Simulation summary

With MS1, we obtain for the Sc₂Te₃(010) surface in P2₁/m (6.1 Å film) a computed smallest direct gap of 1.005 eV.
Calculations on the Pb₃SnSe₄(110) surface in P4/mmm (6.1 Å film) with HSE06 yield a computed smallest direct gap of 1.699 eV.
With HISS+SOC, we obtain for a (001)-oriented slab of Sr₂NF (about 13 Å thick, with H for the outermost F) a computed smallest direct gap of 2.170 eV.
With MS1, we obtain for the (11-20) surface of BaCaAu2As2 in P-3m1 (4.5 Å film) a computed smallest direct gap of 0.927 eV.
Calculations on a two-dimensional (2D) nanosheet of As₂SSe₂ in R3̄m (3 layers) with HSE06+D3 yield a computed smallest direct gap of 1.087 eV.
Calculations on the (110) surface of CsClF in I4/mmm (9.0 Å film) with HISS yield a computed smallest direct gap of 5.851 eV.
With rVV10, we obtain for the (11-20) surface of SrSnTeO6 in P312 (5.3 Å film) a computed smallest direct gap of 1.974 eV.
Calculations on the ZnMoN₂(112̄0) surface in P6₃/mmc (5.8 Å film) with HISS yield a computed smallest direct gap of 1.094 eV.
Calculations on the Fr₂ThI₆(101̄0) surface in P3̄m1 (14.5 Å film) with HSE06 yield a computed smallest direct gap of 4.181 eV.
With PBEsol, we obtain for the Cs₂CaI₄(100) surface in I4/mmm (6.0 Å film) a computed smallest direct gap of 4.168 eV.
With HISS, we obtain for the ordered Ba₀.₈Ca₀.₂Te(112̄0) surface in R3̄m (4.8 Å film) a computed smallest direct gap of 3.336 eV.
With HSE06, we obtain for the Cu₂ZnO₃(100) surface in Pmmn (7.8 Å film) a computed smallest direct gap of 0.640 eV.
Calculations on the (010) surface of K2BC3N3 in Fdd2 (6.6 Å film) with PBEsol yield a computed smallest direct gap of 2.431 eV.
With HSE06, we obtain for the CsNa₂CuS₂(100) surface in I4/mmm (4.9 Å film) a computed smallest direct gap of 2.441 eV.
Calculations on the (100) surface of YNbAsO in P4/nmm (7.9 Å film) with HISS (remark: doubtful) yield a computed smallest direct gap of 0.502 eV.
Calculations on the Ga₄Al₂AsSb₅(100) surface in C2 (19.2 Å film) with PBEsol yield a computed smallest direct gap of 0.485 eV.